DD-PBE0 on HSE06 geometries predicts that strontium on the zirconium site (Sr_Zr) in baddeleyite (ZrO₂) (charge -1, spin 1/2, about C1 symmetry, nucleus: Zr with 7 O at 2.03 to 2.32 Å, 3.92 Å from the atom with the most spin) (remark: this charge is never the stable one; the sign means little, as η is near 1) has a ⁹¹Zr quadrupole coupling constant CQ of -21.4 MHz.

HSE06 hybrid DFT gives Al on Zr's site next to Ga on Hf's site in HfZrO4 in Pc (polar orthorhombic phase, Hf and Zr in alternate (001) planes, charge -1, spin 1/2, about C1 symmetry, nucleus: Zr with 7 O at 2.01 to 2.42 Å, 2.42 Å from the atom with the most spin) (remark: this charge is never the stable one) a ⁹¹Zr quadrupole coupling constant CQ of -37.3 MHz, a quadrupole asymmetry parameter of 0.65, a Voronoi atomic spin population ρ of -0.009 electrons, a s-orbital spin population in the atom's PAW sphere of -0.002 electrons and a d-orbital spin population in the atom's PAW sphere of -0.006 electrons.